Computed values

DFT-r2SCAN run on InGaZnO₄ (amorphous, quench rate = 270 K/ps), 12 O atoms (those within 4 Å of the defect) at an O vacancy (charge 0; the missing O was bonded to 2 In and 2 Zn; nearest metals Zn at 1.7 Å, In at 1.9 Å, In at 2.1 Å, Zn at 2.6 Å and Zn at 3.2 Å) (remark: not checked against measurements; a learned potential made the glass) finished: mean initial-state O 1s binding-energy shift (relative to the same atoms without the defect) = 0.06 eV